First-principles data

With r2SCAN+rVV10 shifted to the HSE06 gap, we obtain for rubidium dichloroiodate in No. 166 an ordinary-ray index of refraction at a wavelength of 589 nm of 1.71 and a RI at 589 nm (along c) of 2.49.
Calculations on CaZnAsBr in R-3m with r2SCAN+rVV10 yield an electron effective mass m* of 0.17 m_e.
With DFT-r2SCAN, we obtain for LaHfTaN3 in No. 11 an interband part of Im ε(ω) at a photon energy of 3 eV of 9.2 and an interband part of Im ε(ω) at a photon energy of 5 eV of 5.9.
Calculations on YNi6Si4 in No. 187 with DFT-r2SCAN yield a second-order elastic constant C11 of 287 GPa, a second-order elastic constant C12 of 148 GPa, a second-order elastic constant C13 of 125 GPa, a second-order elastic constant C33 of 307 GPa and a second-order elastic constant C44 of 88.4 GPa.
Calculations on YMoF6 in R-3 with r2SCAN+U yield a net magnetization of 0.0 μB/atom.
With r2SCAN+U+rVV10, we obtain for K4W2OCl10 in No. 139 an electron effective mass m* of 9.60 m_e.
Calculations on Ag12ZnAl6 in No. 148 with DFT-r2SCAN yield a bandwidth of hyperbolic dispersion of 0.00 eV and an avg. Im ε_inter for λ from 800 to 2500 nm of 55.
Calculations on Sr3Ca2Ag4 in No. 12 with DFT-r2SCAN yield a calcium electric field gradient (V_zz) of 3.78 ×10²¹ V/m², a η_Q(Ca) of 0.14, a magnitude of C_Q(Ca) of 3.73 MHz and a highest ν_NQR(Ca) of 0.797 MHz.
With r2SCAN+rVV10, we obtain for AuScSnSe3 in Pnma an average Bader volume of Au of 24.3 Å³, an average Bader volume of Sc of 11.5 Å³, an average Bader volume of Sn of 23.9 Å³ and an average Bader volume of Se of 29.3 Å³.
With r2SCAN+rVV10, we obtain for Sr8Ag2N in No. 12 a net magnetization of 0.1 μB/atom.
Calculations on Cs2AgScI6 in No. 225 with r2SCAN+rVV10 yield an energy separation between the two highest valence bands of 0.00 eV.
Calculations on V3GeC in No. 63 with DFT-r2SCAN yield an interband part of Im ε(ω) at a photon energy of 0.5 eV of 58, an interband part of Im ε(ω) at a photon energy of 0.75 eV of 53, an interband part of Im ε(ω) at a photon energy of 1 eV of 46, an interband part of Im ε(ω) at a photon energy of 1.25 eV of 38, an interband part of Im ε(ω) at a photon energy of 1.5 eV of 31 and an interband part of Im ε(ω) at a photon energy of 2 eV of 20.
With r2SCAN+U, we obtain for NaPuO(AsO4) in C2/c a Pu 6d PDOS per atom integrated over occupied states of 1.4, an occupied Pu 6d band centre relative to the VBM of -4.05 eV, a Pu 5f PDOS per atom integrated over occupied states of 4.8, an occupied Pu 5f band centre relative to the VBM of -1.41 eV, an As 4s PDOS per atom integrated over occupied states of 0.5 and an occupied As 4s band centre relative to the VBM of -9.35 eV.
With DFT-r2SCAN, we obtain for Cd2PaNpO8 in No. 65 a Cd 4d PDOS per atom integrated over occupied states of 9.9, an occupied Cd 4d band centre relative to the VBM of -6.39 eV, a Pa 6d PDOS per atom integrated over occupied states of 1.5, an occupied Pa 6d band centre relative to the VBM of -3.01 eV, a Pa 5f PDOS per atom integrated over occupied states of 1.6 and an occupied Pa 5f band centre relative to the VBM of -1.55 eV.
Calculations on Ni2PdGa3 in No. 123 with DFT-r2SCAN yield a nickel electric field gradient (V_zz) of 0.05 ×10²¹ V/m², a η_Q(Ni) of 0.00, a magnitude of C_Q(Ni) of 0.208 MHz, a highest ν_NQR(Ni) of 0.104 MHz, a palladium electric field gradient (V_zz) of 3.48 ×10²¹ V/m² and a η_Q(Pd) of 0.00.
With r2SCAN + spin-orbit coupling, we obtain for ordered Rb0.5K0.25Na0.25Cl in No. 74 a band gap E_g including spin-orbit coupling (r2SCAN) of 5.56 eV.